AcTiO3 in Pm-3m was studied in r2SCAN, where its maximum magnetic moment on an individual atom equals 0.33 μB, its saturation magnetic polarisation J_s equals 0.00 T, its absolute value of the spin polarization at E_F equals 0.00 % and its energy advantage of parallel spin alignment over the best alternative arrangement equals -8 meV per magnetic atom.
Within r2SCAN+rVV10, Ti3Cr2Ge3 in P63/mcm is found to have a maximum magnetic moment on an individual atom of 2.50 μB, a saturation magnetic polarisation J_s of 0.00 T, an absolute value of the spin polarization at E_F of 0.00 % and an energy advantage of parallel spin alignment over the best alternative arrangement of -212 meV per magnetic atom.
Within r2SCAN, Ba24HfMo7O48 in P1 (remark: the magnetic order is undecided) is found to have a maximum magnetic moment on an individual atom of 0.70 μB, a saturation magnetic polarisation J_s of 0.02 T and an energy advantage of parallel spin alignment over the best alternative arrangement of 0.0 meV per magnetic atom.
Within HSE06, NaTlNiF6 in P-31c (remark: the magnetic order is undecided) is found to have a maximum magnetic moment on an individual atom of 1.76 μB, a saturation magnetic polarisation J_s of 0.18 T and an energy advantage of parallel spin alignment over the best alternative arrangement of 0.0 meV per magnetic atom.
MnCo5Ga2 in R-3m was studied in r2SCAN, where its maximum magnetic moment on an individual atom equals 3.23 μB, its saturation magnetic polarisation J_s equals 1.29 T, its absolute value of the spin polarization at E_F equals 21 % and its energy advantage of parallel spin alignment over the best alternative arrangement equals 96 meV per magnetic atom.
NiGaO3 in P-1 was studied in r2SCAN+U (remark: the magnetic order is undecided), where its maximum magnetic moment on an individual atom equals 1.03 μB, its saturation magnetic polarisation J_s equals 0.00 T and its energy advantage of parallel spin alignment over the best alternative arrangement equals -3 meV per magnetic atom.
MgV2O5 in Cmcm was studied in r2SCAN, where its maximum magnetic moment on an individual atom equals 0.69 μB, its saturation magnetic polarisation J_s equals 0.00 T and its energy advantage of parallel spin alignment over the best alternative arrangement equals -5 meV per magnetic atom.
Cr2Mn3Ga in P-3m1 was studied in r2SCAN, where its maximum magnetic moment on an individual atom equals 3.71 μB, its saturation magnetic polarisation J_s equals 0.63 T and its absolute value of the spin polarization at E_F equals 20 %.
Within r2SCAN+U, Ca3Mg2Fe(CO3)6 in P-1 is found to have a maximum magnetic moment on an individual atom of 3.48 μB, a saturation magnetic polarisation J_s of 0.00 T and an energy advantage of parallel spin alignment over the best alternative arrangement of -2 meV per magnetic atom.
CeRhIn4Sb in P4/mmm was studied in r2SCAN+rVV10, where its maximum magnetic moment on an individual atom equals 0.95 μB, its saturation magnetic polarisation J_s equals 0.00 T, its absolute value of the spin polarization at E_F equals 0.00 % and its energy advantage of parallel spin alignment over the best alternative arrangement equals -16 meV per magnetic atom.
Within r2SCAN, FePd13 in C2/m is found to have a maximum magnetic moment on an individual atom of 3.54 μB, a saturation magnetic polarisation J_s of 0.44 T, an absolute value of the spin polarization at E_F of 63 % and an energy advantage of parallel spin alignment over the best alternative arrangement of 129 meV per magnetic atom.
Ba5Bi3O11 in Amm2 was studied in r2SCAN, where its maximum magnetic moment on an individual atom equals 0.16 μB, its saturation magnetic polarisation J_s equals 0.00 T, its absolute value of the spin polarization at E_F equals 0.00 % and its energy advantage of parallel spin alignment over the best alternative arrangement equals -7 meV per magnetic atom.
La5Sn2Ge in Pbam was studied in r2SCAN+rVV10 (remark: the magnetic order is undecided), where its maximum magnetic moment on an individual atom equals 0.36 μB, its saturation magnetic polarisation J_s equals 0.12 T and its absolute value of the spin polarization at E_F equals 40 %.
Ti2Pd5Ag4Pb in P4/mmm was studied in r2SCAN, where its maximum magnetic moment on an individual atom equals 0.58 μB, its saturation magnetic polarisation J_s equals 0.00 T, its absolute value of the spin polarization at E_F equals 0.00 % and its energy advantage of parallel spin alignment over the best alternative arrangement equals -6 meV per magnetic atom.
La2CuSnO6 in P21/m was studied in r2SCAN, where its maximum magnetic moment on an individual atom equals 0.53 μB, its saturation magnetic polarisation J_s equals 0.00 T and its energy advantage of parallel spin alignment over the best alternative arrangement equals -106 meV per magnetic atom.
Within r2SCAN+U+rVV10, Cs4Mn3Cl10 in I4/mmm is found to have a maximum magnetic moment on an individual atom of 4.48 μB, a saturation magnetic polarisation J_s of 0.00 T and an energy advantage of parallel spin alignment over the best alternative arrangement of -32 meV per magnetic atom.